PET-MAD (a learned potential) run on B-doped W Σ3(111) grain boundary (interstitial site 1, 2-fold supercell) finished: average segregation energy per defect = -2.71 eV, grain boundary energy per unit area = 1.12 J m⁻², excess volume Vex = 0.465 Å
ωB97M-V (PySCF, def2-TZVPD) run on insertion of Ga(CH3) into the H3Si–SiH3 bond finished: energy of the insertion transition state relative to the free reactants = 96.32 kJ mol⁻¹, ΔEr = -84.67 kJ mol⁻¹, S–T splitting of the inserting fragment = 223.85 kJ mol⁻¹
HSE06 + spin-orbit coupling run on Sn_Si defect at film site 8 of Si/a-Ti0.62Si0.38 interface sample 2 (coordination environment: 8 Ti, 1 Si) finished: segregation energy with respect to a bulk site = 0.781 eV, ΔΦBn = 0.0408 eV
PET-MAD (a learned potential) run on Cu Σ5(210) GB with interstitial O (site 1) in a 2× supercell finished: average segregation energy per defect = -1.09 eV, excess volume Vex = 0.512 Å